Simulation summary

GeSi₂ (space group I4₁/amd, #141), at 1 GPa by r2SCAN -> lattice parameter along the a axis 3.882 Å, lattice parameter c 16.45 Å, density ρ 3.451 g cm⁻³, avg. NN distance r_NN 2.364 Å, shortest Ge–X distance (X in the first shell) 2.389 Å, distance from germanium to the furthest atom in its first coordination sphere 2.389 Å
Sn₃Se₄Te₂ (space group P-3m1, #164), +1.6% uniaxial strain along [11-20] by r2SCAN+D3(BJ) -> lattice parameter along the a axis 3.922 Å, lattice parameter c 19.01 Å, density ρ 6.021 g cm⁻³, avg. NN distance r_NN 2.770 Å, shortest Sn–X distance (X in the first shell) 2.727 Å, distance from tin to the furthest atom in its first coordination sphere 2.906 Å
Nb₂VN₃ (space group Amm2, #38) by PBEsol -> lattice parameter along the a axis 2.787 Å, unit-cell edge length b 2.874 Å, lattice parameter c 14.88 Å, density ρ 7.769 g cm⁻³, avg. NN distance r_NN 2.146 Å
VCoSi (space group F-43m, #216) by r2SCAN -> lattice parameter along the a axis 5.381 Å, density ρ 5.881 g cm⁻³, avg. NN distance r_NN 2.330 Å